crystal; space group; system; functional; result
Al4 Co2 Cu1 Ru1; No. 12; nickel substituting for cobalt, on 1 of 8 sublattice sites; r2SCAN+rVV10; ΔE_sub -0.19 eV
Br3 Ca1 In1; -; (010)-oriented film, roughly 14 Å in thickness, outermost In sites occupied by Ag; HSE06; calculated smallest direct gap 3.883 eV